First-principles data

At the HISS level, V_O near the orthorhombic HfO₂(100)/amorphous SiO₂ interface (0.3 Å into the orthorhombic HfO2 from interface 2, at a site bonded to 2 Hf + 1 Si, Fermi level at the VBM of orthorhombic HfO2, against O2 molecules) (remark: one site in one model; a nearby site is lower; a lower state of another sort isn't counted; not checked against measurements) shows a formation energy (q = +1) of 2.84 eV. At the transition-state theory with Eckart tunneling on PW6B95-D3(BJ)//ωB97X-D3(BJ) level, the gas-phase oxidative addition Rh(EtCp) + H2O → RhH(EtCp)(OH) (remark: the same calculation in ωB97M-V missed its lab check on rates; needs a change of spin, so may be far slower; another path, which needs no crossing of spins, may set the rate; may be far slower at low pressure) shows a log10 of the high-pressure rate constant k∞ (cm³ molecule⁻¹ s⁻¹) on the singlet potential energy surface at T = 100 °C of -18.3, a log10 of the high-pressure rate constant k∞ (cm³ molecule⁻¹ s⁻¹) on the singlet potential energy surface at T = 200 °C of -17.5, a log10 of the high-pressure rate constant k∞ (cm³ molecule⁻¹ s⁻¹) on the singlet potential energy surface at T = 300 °C of -16.9 and a log10 of the high-pressure rate constant k∞ (cm³ molecule⁻¹ s⁻¹) on the singlet potential energy surface at T = 400 °C of -16.4. According to DD-PBE0 on HSE06 geometries, titanium-site vanadium in antiferrodistortive SrTiO₃ (charge -1, spin 1, about C1 symmetry, nucleus: V with 6 O at 1.96 to 2.03 Å, part of the defect and with the most spin) (remark: not checked against measurements; some of the distortion may be the host's own) has a ⁵¹V nuclear quadrupole coupling constant (NQCC) of 7.41 MHz. According to DFT (r2SCAN), Cᵢ migration in cubic Y₂O₃ (path: the lowest for long-range travel along one line, charge -2) (remark: a rival form or path lies close; not checked against measurements) has a lowest eigenvalue of the saddle-point elastic dipole tensor relative to the orientation-averaged ground state (positive for lattice expansion) of -10.7 eV, an intermediate principal value of the saddle-point elastic dipole tensor relative to the orientation-averaged ground state (positive = expansive) of -2.1 eV and a maximum eigenvalue of the elastic dipole difference P_saddle − ⟨Pgs⟩, with ⟨ ⟩ the average over orientations (positive = expansive) of 7.1 eV. At the transition-state theory on r²SCAN+rVV10 level, the reaction Si-CH3 + CH3OH → Si-OCH3 + CH4 of one molecule with one Si-CH3 bond in amorphous hydrogenated silicon carbide (a-SiC:H) containing 42 at.% hydrogen (Si₄₀C₄₄H₆₀ model) (one representative site: d(Si–C) = 1.89 Å, attacked Si neighbors 4 C, leaving C neighbors 3 H + 1 Si, ∠Si–C–X = 111°, 111°, 112° from this bond) (remark: not checked against measurements; the glass is a bond-switching model; may be several orders of magnitude too high; no tunnelling or back reaction) shows a log10 of the rate constant in s⁻¹ from the pre-reaction complex at 25 °C of -21.5 and a reaction rate per bond at 25 °C in equilibrium with a gas reservoir at 1 bar (log10 of the value in s⁻¹) of -40.4. At the harmonic transition-state theory on RPBE//rev-vdW-DF2 level, the reaction Ir(EtCp)(cod)* → Ir(EtCp)* + cod* on Ir(111) precovered with 5.6 NH per nm² (1.61 nm² cell, cod: 1,5-cyclooctadiene) (remark: the layer has a lower arrangement that the search missed; the search may have missed a lower arrangement of the layer; the path may rise further; only an estimate, as no saddle converged; may be too fast, as any rise to the separated fragments isn't counted; DFT didn't follow the whole path) shows a log10 of the reactive sticking probability at 300 °C, assuming no blocking by the layer of -29.9. At the r²SCAN-D4//ωB97X-D3(BJ) level, gaseous Mo(acac)3 (name: tris(acetylacetonato)molybdenum) (remark: not checked against measurements; this method's vertical and adiabatic electronic energies are in an impossible order, so at least one is poor) shows an E(neutral) − E(anion) with both at the neutral equilibrium geometry of 0.81 eV and an electron affinity (adiabatic) of 0.80 eV. According to LAK on r²SCAN geometries, a Ga atom (neighbours O at 1.86, 1.87, 1.89 and 1.94 Å; nearest metal Ga at 2.86 Å; 1.79 Å from the defect) at an O vacancy with one H 2.9 Å away (charge 0; as H on metal; the missing O was bonded to 3 Ga; the metals nearest to the vacant site are Ga at 1.7 Å, Ga at 1.8 Å, Ga at 2.2 Å, Ga at 3.4 Å and Ga at 3.4 Å) in amorphous ternary oxide containing gallium and zinc in a mole ratio of 5 to 1 (remark: not checked against measurements; a learned potential made the glass; the isotropic part lacks core polarization; this form is never the stable one in HSE06) has a ⁶⁹Ga isotropic HFC constant of 223 MHz, a ⁶⁹Ga principal hyperfine coupling (smallest in magnitude) of 190 MHz, a ⁶⁹Ga HFC tensor principal value of intermediate magnitude of 196 MHz and a ⁶⁹Ga hyperfine principal value (largest in magnitude) of 282 MHz. According to r²SCAN+rVV10, an adsorbed Fe monomer on the clean (0001) surface of beta-Si₃N₄ (remark: this method missed its lab check on metal adatoms; the surface is metastable, as it has a lower form) has a ΔE_ads from the free atom (negative = exothermic) of -4.831 eV. According to optB88-vdW//rev-vdW-DF2, the reaction HCHO* → HCO* + H* on Ru(0001) precovered with 2.9 TMM per nm² (1.02 nm² cell, tmm: trimethylenemethane) (remark: not checked against measurements; an adsorbed state may be short-lived) has a reaction energy with each species adsorbed separately of -0.22 eV. According to r²SCAN on HSE06 geometries, the nitrogen–niobium complex (N_O–Nb_Zr) in monoclinic ZrO₂ (charge -1, spin 1/2, on the O site with 4 Zr at a mean 2.21 Å, about C1 symmetry, nucleus: Nb with 6 O at 2.03 to 2.28 Å and 1 N at 2.04 Å, part of the defect and with the most spin) (remark: not checked against measurements) has a ⁹³Nb NQCC of 81.9 MHz. At the HSE06 at r²SCAN's lattice level, the aluminum–boron complex (Al_Ga–B_Ga) in wurtzite GaN (space group P6₃mc, no. 186) (charge +1, Cs symmetry, local vibrational mode: the 3rd highest of 10 found about its light atoms, mostly of atoms other than the defect's B and Al) (remark: further local modes may be missing) shows a ν_harm of 813 cm-1. According to rev-vdW-DF2, the reaction Ta(NH3)Cp(CO)2* → Ta(NH2)Cp(CO)2* + H* on N-terminated ε-TaN(10-11) (remark: this method missed its lab check; a bond is so stretched that an adsorbate may be little more than its pieces; a pose with a barely broken bond is lower) has an Ea from the adsorbed reactant of 0.69 eV. According to r²SCAN+rVV10 with HSE06 band edges, germanium-site cadmium in cristobalite-like GeSe₂ (space group I4̄2d, no. 122) (atoms exchanged with reservoirs of the pure elements) (remark: not checked against measurements) has a formation energy (EF = Eg/2) of 0.67 eV and a thermodynamically stable charge state at EF = E_VBM + Eg/2 of -2 e. According to RPBE//rev-vdW-DF2, the reaction Hf(NH2)(Cp)* + H* → Hf(NH2)* + CpH* on Hf/N-terminated HfN(100) (remark: this method puts whole depositions too far uphill) has a reaction energy with each species adsorbed separately of 2.16 eV. According to LAK on r²SCAN geometries, a Zn atom (neighbours O at 1.94, 2.02 and 2.04 Å; nearest metal Zn at 2.61 Å; 2.03 Å from the defect) with the most spin in its sphere at an O vacancy holding one H (charge 0; as H on metal; the missing O was bonded to 1 Ga and 3 Zn; nearest metals Ga at 2.0 Å, Zn at 2.0 Å, Zn at 2.3 Å, Zn at 2.4 Å and Ga at 3.6 Å) in amorphous ternary oxide containing gallium and zinc in a mole ratio of 1 to 2 (remark: a learned potential made the glass; this form is never the stable one in HSE06) has a s contribution to the local spin moment in the PAW sphere of 0.087 electrons, a spin-up minus spin-down p occupancy of the atom's PAW sphere of 0.076 electrons and a nd↑ − nd↓ in the atom's PAW sphere of -0.002 electrons.